Simulation summary

monoclinic hafnium oxide (#14), F_O-Nb_Hf associate, charge 0, spin 1, on the O site with 3 Hf at a mean 2.08 Å, about C1 symmetry, nucleus: F with 2 Hf at 2.12 to 2.23 Å and 1 Nb at 2.22 Å, part of the defect, 2.22 Å from the atom with the most spin by DD-PBE0 on HSE06 geometries -> isotropic ¹⁹F hyperfine coupling a -0.83 MHz, axial ¹⁹F hyperfine coupling b (A∥ = a + 2b) 10.7 MHz, net spin on the atom (in its Voronoi cell) 0.059 electrons